- AlSc3N4 in Pm-3m, no. 221: r2SCAN meta-GGA E_mix (ref. ScN and AlN, both Fm-3m) 145.9 meV/atom
- ScAl3N4 in Pm-3m: r2SCAN meta-GGA (remark: doubtful: it includes the strain energy of another functional's geometry) E_mix (ref. ScN and AlN, both Fm-3m) 191.3 meV/atom
- AlScN2 in P4/mmm, no. 123: r2SCANh (remark: doubtful: it includes the strain energy of another functional's geometry) E_mix (ref. ScN and AlN, both Fm-3m) 223.2 meV/atom